DFT results

Calculations on the reaction C11H19O2* + H2O → Hthd + OH* at a full inhibitor layer of 2,2,6,6-tetramethyl-3,5-heptanedione (enol) (bound by Hthd + OH* → C11H19O2* + H2O; 1.4 per nm²) on a-SiO2 slab with 4.1 surface OH per nm² (1.45 nm² cell, gas at 10 Pa) with transition-state theory on rev-vdW-DF2//r2SCAN+rVV10 (remark: r2SCAN+rVV10 missed its lab check on layers' densities and losses; one patch of a glass that a learned potential made; the reference surface relaxed to a lower form; the slab has a lower form) yield an Arrhenius Ea of the reaction from the adsorbed state at 250 °C of 1.06 eV, a log10(k/s⁻¹) from the adsorbed state at 250 °C of 1.0, a lg(k_rev/s⁻¹), T = 250 °C of 2.4 and a log10 of the reactive uptake coefficient at 250 °C of -11.6.